Computed values

With PBE0-D3(BJ)//ωB97X-D3(BJ), we obtain for the gas-phase dissociative electron attachment e⁻ + S(OH)(OEt) → S(OH) + OEt⁻ (remark: not checked against measurements) a 0 K thermochemical threshold energy of 1.12 eV.
Calculations on the gas-phase ion-pair formation e⁻ + iPr-fmd → (CH3)2CHNCHNC(CH3)2⁺ + H⁻ + e⁻ (parent molecule: the neutral radical of the N,N'-diisopropylformamidinato ligand) with CCSD(T)//ωB97X-D3(BJ) (remark: not checked against measurements) yield a 0 K thermochemical threshold energy of 8.94 eV.
With ωB97M-V//ωB97X-D3(BJ), we obtain for the gas-phase ion-pair formation e⁻ + BCl2(OMe) → BCl2⁺ + OCH3⁻ + e⁻ (remark: not checked against measurements) a 0 K thermochemical threshold energy of 11.60 eV.
Calculations on the electron-impact fragmentation of GeO(OH)2 gas into the positive ion GeO(OH)⁺ and the negative ion OH⁻ with CCSD(T)//ωB97X-D3(BJ) (remark: not checked against measurements) yield a 0 K thermochemical threshold energy of 11.48 eV.
Calculations on the gas-phase dissociative ionization e⁻ + Rh(Me-amd)(CO)2 → Rh(CO)2 + Me-amd⁺ (rearranged) + 2 e⁻ (Me-amd: N,N'-dimethylacetamidinato) with r2SCAN-D4//ωB97X-D3(BJ) (remark: not checked against measurements) yield a 0 K thermochemical threshold energy of 12.07 eV.
With ωB97M-V//ωB97X-D3(BJ), we obtain for the gas-phase dissociative electron attachment e⁻ + Ti(NMe2)2(OH)2 → Ti(NMe2)2(OH)⁻ + OH (remark: not checked against measurements; a ground state's spin is unsure; spin-contaminated) a 0 K thermochemical threshold energy of 4.66 eV.
With B2GP-PLYP-D3(BJ)//ωB97X-D3(BJ), we obtain for the gas-phase dissociative electron attachment e⁻ + InMe(OSiH3) → InMe⁻ + SiH3O (remark: not checked against measurements) a 0 K thermochemical threshold energy of 2.71 eV.
With r2SCAN-D4//ωB97X-D3(BJ), we obtain for the gas-phase dissociative electron attachment e⁻ + RhCp(NMe3) → Rh(NMe3)⁻ + Cp (remark: not checked against measurements) a 0 K thermochemical threshold energy of 3.21 eV.
With PBE0-D3(BJ)//ωB97X-D3(BJ), we obtain for the gas-phase dissociative electron attachment e⁻ + RuHCl2 → RuCl2 + H⁻ (remark: not checked against measurements) a 0 K thermochemical threshold energy of 1.66 eV.
With CCSD(T)//ωB97X-D3(BJ), we obtain for the gas-phase dissociative electron attachment e⁻ + YMeCl2 → YCl2 + CH3⁻ (remark: not checked against measurements) a 0 K thermochemical threshold energy of 2.84 eV.
With PBE0-D3(BJ)//ωB97X-D3(BJ), we obtain for the gas-phase dissociative ionization e⁻ + TeMeCl → TeCl⁺ + CH3 + 2 e⁻ (remark: not checked against measurements) a 0 K thermochemical threshold energy of 11.05 eV.
Calculations on the polar dissociation of an isolated GaH3(OH2) molecule to GaH3⁻ and H2O⁺ by electron impact with CCSD(T)//ωB97X-D3(BJ) (remark: not checked against measurements) yield a 0 K thermochemical threshold energy of 12.71 eV.